First-principles data

We ran DFT-PBEsol on a sheet of CuSnO2 and found that its density of states within about 0.2 eV of the Fermi level is 0.241 states/eV per atom.
We ran DFT-PBEsol on C15 Zn$_2$Hf and found that its density of states within about 0.2 eV of the Fermi level is 1.124 states/eV per atom.
When Fe2ZrSi2 in I4/mmm (+2.4% biaxial strain in the (001) plane, other dimensions held) is calculated with rev-vdW-DF2, the density of states within about 0.2 eV of the Fermi level is 0.634 states/eV per atom, the energy relative to the unstrained cell is 18.77 meV/atom and the mean in-plane stress, positive in tension is 8.935 GPa.
We ran DFT-PBE on L10 TiGa in P4/mmm and found that its density of states within about 0.2 eV of the Fermi level is 0.730 states/eV per atom and its mean Fermi velocity is 4.148 10⁵ m/s.